Simulation summary

Calculations on Ti$_{3}$N$_{2}$F$_{2}$ in R$\bar{3}$m, #166 with DFT-r2SCAN yield a formation energy of -2.45 eV per atom. With the study of a defect in HSE06 (with r2SCAN's lattice and size correction), we obtain for a H interstitial in CsAlTiO$_{4}$ (cesium aluminum titanium oxide) in Pna2$_{1}$, #33 a HSE06 donor ionization energy of 1.80 eV, a defect acceptor ionization energy E$_{A}$ − E$_{V}$ calculated with HSE06 of 4.50 eV, a depth of the deepest CTL from the closest band edge (HSE06 hybrid functional) of 1.80 eV and a HSE06 defect formation energy of interstitial hydrogen in the +1 charge state (Fermi level at the VBM, H$_{2}$ gas reservoir) of -2.42 eV.